DFT results

We ran DD-PBE0 on HSE06 geometries on a barium atom occupying a zirconium lattice site in baddeleyite (zirconium(IV) oxide) (charge -1, spin 1/2, about C1 symmetry, nucleus: Zr with 7 O at 2.01 to 2.74 Å, 2.74 Å from the atom with the most spin) (remark: this charge is never the stable one) and found that its ⁹¹Zr quadrupole coupling constant CQ is 30.4 MHz and its N↑ − N↓ in the atom's Voronoi cell is -0.011 electrons.